Simulation summary

TPSS run on orthorhombic Ta2Tl3RbS2Br10 [Pmm2] finished: CBM effective mass = 1.06 mₑ